We ran r²SCAN+rVV10 on rhombohedral B12OS (R3m, No. 160) and found that its net moment is 0.00 μB/atom.
We ran r²SCAN+rVV10 on trigonal Cr2InAs3 (P3m1, No. 156) and found that its energy of formation is -0.29 eV/atom.
When Y9Fe4Ni2 (P-1) (double counting: fixed, bands: r2scan, kelvin: 600) is calculated with r²SCAN+DMFT at 600 K with a fixed double counting, paramagnetic, the paramagnet's gap by DMFT is 0.0 eV, the paramagnet's largest lasting local moment along one axis by DMFT is 0.99 μB and the largest instantaneous local moment along one axis by DMFT is 2.03 μB.
When TiWS4 (P1) is calculated with r²SCAN+rVV10, the energy of formation is -1.13 eV/atom.
When monoclinic Y2Zr4O11 (Cc, No. 9) is calculated with diffusion Monte Carlo on cohesion (with LDA's fixed nodes, against r²SCAN), the correction by diffusion Monte Carlo to the cohesive energy is 0.09 eV per atom.
We ran r2SCAN on a (101)-oriented surface of triclinic Fe2GeO5 (P-1, No. 2) and found that its surface energy is 1.00 J/m2.
We ran r2SCAN on monoclinic LaSc3InN5 (Cm, No. 8) and found that its volume is 13.2 Å³/atom.
When monoclinic BiSbSe3 (P21/m, No. 11) is calculated with r²SCAN+rVV10, the volume is 28.2 Å³/atom.
When triclinic CuCd3(O2)4 (P-1, No. 2) is calculated with r²SCAN+U, the shear modulus is 28 GPa and the Young's modulus is 78 GPa.
We ran r²SCAN+rVV10 on monoclinic Y3CuAs2O2 (P21/m, No. 11) and found that its energy of formation is -2.34 eV/atom.
We ran r²SCAN+rVV10 on monoclinic La5Sb4P (C2/m, No. 12) and found that its energy of formation is -1.55 eV/atom.
When cubic Cs2TlSb (Fm-3m, No. 225) is calculated with HSE06, the calculated band gap is 0.60 eV.
We ran r2SCAN on monoclinic Mg2Ga2O3 (Pm, No. 6) and found that its density is 4.89 g/cm³, its energy above competing phases is 68 meV/atom, its cohesive energy is 4.66 eV/atom and its states at Fermi level is 0.07 per eV per atom.
We ran PBEsol on tetragonal La4CoFeTi2Ge2N6 (P-4m2, No. 115) and found that its shear modulus is 68 GPa and its Young's modulus is 173 GPa.
When tetragonal FeCoAl3 (P4mm, No. 99) is calculated with r2SCAN, the net moment is 0.03 μB/atom.
When cubic HfTi4Cu8Al3 (Pm-3m, No. 221) is calculated with PBEsol, the net moment is 0.09 μB/atom.
We ran r2SCAN on rhombohedral CaTiSe2 (R-3m, No. 166) and found that its density is 4.55 g/cm³, its energy above competing phases is 104 meV/atom and its cohesive energy is 4.65 eV/atom.
When tetragonal PtO(SeO4) (I-4, No. 82) is calculated with r²SCAN+rVV10, the energy of formation is -0.53 eV/atom.
When TaNi3Si (Imm2) (no spin) is calculated with r2SCAN, the volume is 12.1 Å³/atom.
When monoclinic NbVO5 (Pc, No. 7) is calculated with r2SCAN, the electronic permittivity by r2SCAN is 6.17.
When hexagonal LaAl2 (P6/mmm, No. 191) is calculated with r2SCAN, the volume is 25.7 Å³/atom.
We ran HSE06 on Cu2SiS3 (Imm2) and found that its calculated band gap is 1.15 eV. When Cu2SiS3 (phase not stated) is measured, the band gap is 2.56 eV.
When triclinic Ca3MgFe4(CO3)10 (P1, No. 1) is calculated with r²SCAN+U, the shear modulus is 17 GPa and the Young's modulus is 47 GPa.
We ran r2SCAN on Ba2MoO4 (I4/mmm) and found that its largest atomic moment is 0.91 μB, its magnetisation is 0.00 T, its size of the spin polarisation at Fermi level is 0.00 % and its lead of parallel spins over the best other order is -59 meV per magnetic atom.